First-principles data

Within r²SCAN+rVV10, the reaction MoO2Cl2 → MoO2Cl* + Cl* at a full inhibitor layer of (dimethylamino)trimethylsilane (bound by SiMe3(NMe2) + F* → C2H6N* + SiC3H9F; 2.5 per nm²) on amorphous HfO2 with a surface F density of 6.7 nm⁻² (1.19 nm² periodic slab model) (remark: not checked against measurements; from a constrained structure, not a true saddle; one patch of a glass that a learned potential made; the slab has a lower form) is found to have a ΔE‡ relative to the separated reactants of -0.91 eV, an activation energy from the adsorbed state of 0.46 eV and an inhibitor-induced shift in transition-state energy (inhibited minus uninhibited surface, each at its best site) of 0.03 eV.